Calculated properties

* 1T-SnSe2: r2SCAN+rVV10 square root of the per-axis mean-square displacement (MSD) of Sn at 298 K 0.118 angstrom, square root of the per-axis mean-square displacement (MSD) of Se at 298 K 0.117 angstrom
* tolovkite (IrSbS) in P213, cubic: r2SCAN meta-GGA maximum longitudinal piezoelectric stress coefficient 0.05 C/m2, highest longitudinal piezoelectric charge constant d 0.3 pC/N, maximum shear piezoelectric response d_shear 0.5 pC/N, hydrostatic charge coefficient d_h (absolute value) 0.0 pC/N, longitudinal piezoelectric g constant maximised over direction 1.8 mV m/N, maximum thickness-mode electromechanical coupling coefficient k_t² 0.0 %
* ordered CuBSe0.5S1.5 in C2, monoclinic: r2SCAN meta-GGA (remark: signs depend on the cell's orientation) ionic Pockels tensor component r12^ion -0.38 pm/V, ionic Pockels tensor component r52^ion 0.16 pm/V, ionic Pockels tensor component r32^ion 0.13 pm/V, ionic Pockels tensor component r63^ion 0.11 pm/V, ionic Pockels tensor component r61^ion -0.11 pm/V, ionic Pockels tensor component r43^ion -0.16 pm/V
* Na2Ti3O7 in P21/m, monoclinic: r2SCAN meta-GGA average second-order on-site IFC of Na atoms 41 N/m, average second-order on-site IFC of Ti atoms 411 N/m, average second-order on-site IFC of O atoms 216 N/m